Calculated properties

[harmonic transition-state theory on RPBE//rev-vdW-DF2] the reaction CHC(O)CHCC(C)CC* → CCC(C)CCHC(C)O* + H* on Ru(10-11): log10(k_1/s⁻¹), forward step, T = 200 °C = 11.7, log10(k_1/s⁻¹), forward step, T = 300 °C = 12.2, log10(k_1/s⁻¹), forward step, T = 400 °C = 12.5, 300 °C reverse rate constant per site at unit coverages, log10(k/s⁻¹) = 6.0
[ωB97X-D3(BJ)] the reactant complex of the gas-phase abstraction Ga(CH3)3 + CH3 → Ga(CH2)(CH3)2 + CH4, doublet: C-H bond length (bond that breaks during the reaction) = 1.10 Å, Mayer bond order for the carbon–hydrogen bond that undergoes cleavage in the reaction = 0.95, C-H bond distance (bond that forms during the reaction) = 3.43 Å, Mayer bond index of the C-H bond that the reaction creates = 0.00
[PBE0-D3(BJ)/SMD//B3LYP-D4] rupture of the Si–N bond of SiF₃-NHSiH₃ (a model cluster for silicon nitride) by a water molecule with the aid of ethane-1,2-diamine in aqueous solution, with 3 extra explicit water molecules and 1 M etchant, via an associative route (remark: this method missed its lab check; in ωB97M-V/SMD it lies below a neighboring minimum, so is no barrier from that side): free energy of the H-transfer transition state TS4 relative to the isolated reactants at 25 °C = -22.5 kJ/mol, Gibbs free energy at 25 °C of the fifth transition structure (breaking Si–N bond) referenced to the infinitely separated reactants = -16.8 kJ/mol
[HISS] N on O's site in amorphous In-Ga oxide (In:Ga = 1:2), at an O site originally bonded to Ga at 1.85 Å, In at 2.12 Å, In at 2.19 Å, Ga at 2.21 Å (remark: a learned potential made the glass; not checked against measurements, and a related check on crystals missed; one site in one model): (1-/1+) defect level below the bottom of the conduction band = 1.94 eV, (1-/1+) defect level above the top of the valence band = 1.94 eV